## amorphous In-Ga-Zn oxide (In:Ga:Zn = 4:2:3), Zn atom (bonded to 4 O; to 5 O without the defect; 3.98 Å from the defect) at an O vacancy (charge +2; the missing O was bonded to 1 In, 1 Ga and 1 Zn; nearest metals Zn at 2.0 Å, Ga at 2.5 Å, In at 2.5 Å, Zn at 3.2 Å and Ga at 3.6 Å)
LAK on r²SCAN geometries results
remark: such values missed their lab check; a learned potential made the glass
C_Q(⁶⁷Zn): 31.7 MHz